Calculated properties

wurtzite aluminum nitride (P6₃mc, hexagonal), lithium-yttrium pair (Li_Al–Y_Al), charge state -2 | r²SCAN (remark: such values missed their lab check, which had only other elements) | initial-state Al 2p binding-energy shift from the perfect crystal (mean over 2 atoms 2.8 Å from the defect's centre, the lower in value of 2 sorts there) -1.28 eV | initial-state Al 2p binding-energy shift from the perfect crystal (mean over 2 atoms 2.8 Å from the defect's centre, the higher in value of 2 sorts there) -1.16 eV | initial-state Al 2p binding-energy shift from the perfect crystal (one atom 3.6 Å from the defect's centre) -0.72 eV | initial-state Al 2p binding-energy shift from the perfect crystal (mean over 2 atoms 4.0 Å from the defect's centre) -1.15 eV | initial-state Al 2p binding-energy shift from the perfect crystal (mean over 2 atoms 4.2 Å from the defect's centre) -1.11 eV